DFT results

zinc-blende aluminium phosphide in F-43m, cubic, arsenic incorporated on the phosphorus sublattice, uncharged | HSE06 | distance from As to Al (the 4 nearest Al): 2.43 Å | stretching force constant between As and Al (the 4 nearest Al): 6.6 eV/Å²